{"compound": "6-layer stack of H-MoTe2 in AbA BcB AbA BcB AbA BcB stacking", "system": "atomic planes listed from the bottom, A/B/C for anions and a/b/c for cations", "method": "rev-vdW-DF2", "remark": "not checked against measurements", "E_VBM − E_vac (top side) [eV]": -5.016, "E_CBM w.r.t. the vacuum above the top surface [eV]": -4.207}
{"compound": "2L InSe in the parallel AbbA BccB structure", "system": "anion sites in capitals, lowest plane first, at a biaxial strain of -4%", "method": "HSE06 on r²SCAN+rVV10 geometries", "remark": "not checked against measurements", "VBM relative to the vacuum level above (at 0.21 of the way from Γ to K) [eV]": -6.430, "fraction of the VBM probability density in layer 1 from the bottom [%]": 50, "fraction of the VBM probability density in layer 2 from the bottom [%]": 50, "conduction band edge at Γ with respect to the vacuum level above the slab [eV]": -3.833, "proportion of the conduction-band-edge state localised in layer 1 from the bottom [%]": 50, "proportion of the conduction-band-edge state localised in layer 2 from the bottom [%]": 50}
{"compound": "monolayer MoSe2 sandwiched between two WSe2 monolayers in the AbA CaC AbA configuration", "system": "site letters run upward, cations lowercase and anions uppercase, layers constrained to equal in-plane lattice constants", "method": "DFT-LDA", "remark": "not checked against measurements", "E_VBM − E_vac (top side) [eV]": -5.198, "E_CBM w.r.t. the vacuum above the top surface [eV]": -4.186}
{"compound": "vdW trilayer of MoS2 (AbA, bottom), MoS2 (BaB, middle) and WS2 (AcA, top)", "system": "site letters run upward, cations lowercase and anions uppercase, layers constrained to equal in-plane lattice constants", "method": "rev-vdW-DF2", "remark": "not checked against measurements", "E_VBM − E_vac (top side) [eV]": -5.576, "E_CBM w.r.t. the vacuum above the top surface [eV]": -4.524}
{"compound": "multilayer WS2 with 4 layers in AbA/BcB/CaC/BcB registry", "system": "atomic planes listed from the bottom, A/B/C for anions and a/b/c for cations", "method": "rev-vdW-DF2", "remark": "not checked against measurements", "E_VBM − E_vac (top side) [eV]": -5.355, "E_CBM w.r.t. the vacuum above the top surface [eV]": -4.236}
{"compound": "5-layer stack of WSe2 in AbA CaC BcB CaC AcA stacking", "system": "atomic planes listed from the bottom, A/B/C for anions and a/b/c for cations", "method": "optB86b-vdW", "remark": "not checked against measurements", "E_VBM − E_vac (top side) [eV]": -5.064, "E_CBM w.r.t. the vacuum above the top surface [eV]": -3.984}
{"compound": "5-layer stack of BN in Ab Bc Cb Bc Cb stacking", "system": "atomic planes listed from the bottom, A/B/C for anions and a/b/c for cations", "method": "optB86b-vdW", "remark": "not checked against measurements", "E_VBM − E_vac (top side) [eV]": -5.864, "E_CBM w.r.t. the vacuum above the top surface [eV]": -1.772}
{"compound": "5-layer stack of MoS2 in AbA BaB CbC BcB CbC stacking", "system": "atomic planes listed from the bottom, A/B/C for anions and a/b/c for cations", "method": "rev-vdW-DF2 with spin-orbit coupling", "remark": "not checked against measurements", "valence-band maximum (VBM) at Γ vs. vacuum above the slab [eV]": -5.510, "fraction of the VBM probability density in layer 1 from the bottom [%]": 11, "fraction of the VBM probability density in layer 2 from the bottom [%]": 41, "fraction of the VBM probability density in layer 3 from the bottom [%]": 34, "fraction of the VBM probability density in layer 4 from the bottom [%]": 13, "fraction of the VBM probability density in layer 5 from the bottom [%]": 2}
{"compound": "R-stacked bilayer of trigonal prismatic MoSe2 with the top-layer anions directly above the bottom-layer metal atoms", "system": "anion sites in capitals, lowest plane first, at a biaxial strain of -4%", "method": "r²SCAN+rVV10", "remark": "not checked against measurements", "energy of the valence band top at K measured from the vacuum level above [eV]": -5.408, "fraction of the VBM probability density in layer 1 from the bottom [%]": 0.00, "fraction of the VBM probability density in layer 2 from the bottom [%]": 100, "CBM at 0.56 of Γ→K vs. vacuum (top surface) [eV]": -4.062, "proportion of the conduction-band-edge state localised in layer 1 from the bottom [%]": 55, "proportion of the conduction-band-edge state localised in layer 2 from the bottom [%]": 45}
{"compound": "a bilayer of WSSe (Se-W-S from the bottom) on MoSSe (Se-Mo-S from the bottom) in AbA BaB stacking", "system": "sites lettered from the bottom, anions in capitals, strained to a common lattice", "method": "DFT-LDA", "remark": "not checked against measurements", "E_VBM − E_vac (top side) [eV]": -5.932, "E_CBM w.r.t. the vacuum above the top surface [eV]": -5.098}
{"compound": "two-dimensional GeS monolayer with the SnS-type lattice", "system": "strained by +2% along zigzag and clamped along armchair, atoms relaxed from a polar structure", "method": "DFT-LDA", "remark": "not checked against measurements", "E_VBM − E_vac (top side) [eV]": -4.871, "E_CBM w.r.t. the vacuum above the top surface [eV]": -3.508}
{"compound": "bilayer of α-In2Se3-type Ga2S3 (fourfold side down) on α-In2Se3-type Ga2S3 (fourfold side up) in AcBbA BaAcB stacking", "system": "atomic planes listed from the bottom, A/B/C for anions and a/b/c for cations", "method": "rev-vdW-DF2", "remark": "not checked against measurements", "E_VBM − E_vac (top side) [eV]": -6.958, "E_CBM w.r.t. the vacuum above the top surface [eV]": -5.449}
{"compound": "two-dimensional SnTe monolayer with the SnS-type lattice", "system": "with -4% biaxial strain applied, after relaxing an initially polar structure", "method": "r²SCAN+rVV10", "remark": "not checked against measurements; it has no polar well", "valence band maximum relative to the vacuum above (at 0.83 of the way from Γ to X) [eV]": -3.535, "conduction band minimum relative to the vacuum above (at 0.11 of the way from Y to S) [eV]": -3.207}
{"compound": "a bilayer of α-In2Se3 (fourfold side down) on α-In2Se3 (fourfold side up) in AcBbA BcCaB stacking", "system": "under a vertical pressure of 1 GPa, sites lettered from the bottom, anions in capitals", "method": "HSE06 on r²SCAN+rVV10 geometries", "remark": "not checked against measurements; a layer's own planes slip at some shifts, so it may keep its form only by symmetry", "valence band edge position E_V relative to E_vac above the slab (at 0.30 of the path from Γ to M) [eV]": -6.974, "fraction of the VBM probability density in layer 1 from the bottom [%]": 40, "fraction of the VBM probability density in layer 2 from the bottom [%]": 60, "conduction band edge at Γ with respect to the vacuum level above the slab [eV]": -5.691, "proportion of the conduction-band-edge state localised in layer 1 from the bottom [%]": 48, "proportion of the conduction-band-edge state localised in layer 2 from the bottom [%]": 52}
{"compound": "stack of α-In2Se3-type In2S3 (fourfold side down), α-In2Se3-type In2S3 (fourfold side down) and α-In2Se3-type In2S3 (fourfold side up) (bottom to top) in AbBcA BcCaB CbAaC stacking", "system": "atomic planes listed from the bottom, A/B/C for anions and a/b/c for cations", "method": "rev-vdW-DF2", "remark": "not checked against measurements; rough, as the gap is nearly or fully closed", "E_VBM − E_vac (top side) [eV]": -5.593, "E_CBM w.r.t. the vacuum above the top surface [eV]": -5.626}
{"compound": "a 3-layer stack of GaS in AbbA BccB CbbC stacking", "system": "sites lettered from the bottom, anions in capitals", "method": "DFT-LDA", "remark": "not checked against measurements", "E_VBM − E_vac (top side) [eV]": -5.911, "E_CBM w.r.t. the vacuum above the top surface [eV]": -4.184}
{"compound": "NbOI2-type monolayer NbOI2", "system": "with -2% biaxial strain applied, after relaxing an initially polar structure", "method": "PBEsol with spin-orbit coupling", "remark": "not checked against measurements; it has no polar well", "valence-band maximum (VBM) at Γ vs. vacuum above the slab [eV]": -5.059, "conduction band edge at Γ with respect to the vacuum level above the slab [eV]": -4.501}
{"compound": "3-layer stack of GaSe in AbbA BccB CbbC stacking", "system": "atomic planes listed from the bottom, A/B/C for anions and a/b/c for cations", "method": "rev-vdW-DF2", "remark": "not checked against measurements", "E_VBM − E_vac (top side) [eV]": -5.527, "E_CBM w.r.t. the vacuum above the top surface [eV]": -4.373}
{"compound": "single-layer WSe2 capped with one H-MoSTe layer (S-Mo-Te, Te outermost) in AbA-BaB stacking order", "system": "site letters run upward, cations lowercase and anions uppercase, layers constrained to equal in-plane lattice constants", "method": "DFT-LDA", "remark": "not checked against measurements", "E_VBM − E_vac (top side) [eV]": -3.860, "E_CBM w.r.t. the vacuum above the top surface [eV]": -3.545}
{"compound": "two-dimensional NbOBr2 monolayer with the NbOI2-type lattice", "system": "at +4% strain along the metal-oxygen chain axis with the other axis held, relaxed from a polar start", "method": "r²SCAN+rVV10", "remark": "not checked against measurements", "valence band maximum relative to the vacuum above (at X) [eV]": -5.932, "conduction band minimum at Y relative to the top vacuum level [eV]": -4.510}
{"compound": "AbBcA BaCcB-stacked bilayer Ga2Se3 (α-In2Se3 structure) with the tetrahedral sides facing outward", "system": "atomic planes listed from the bottom, A/B/C for anions and a/b/c for cations", "method": "rev-vdW-DF2 with spin-orbit coupling", "remark": "not checked against measurements", "valence band edge position E_V relative to E_vac above the slab (at 0.33 of the path from Γ to M) [eV]": -4.994, "fraction of the VBM probability density in layer 1 from the bottom [%]": 74, "fraction of the VBM probability density in layer 2 from the bottom [%]": 26, "conduction band edge at Γ with respect to the vacuum level above the slab [eV]": -4.312, "proportion of the conduction-band-edge state localised in layer 1 from the bottom [%]": 46, "proportion of the conduction-band-edge state localised in layer 2 from the bottom [%]": 54}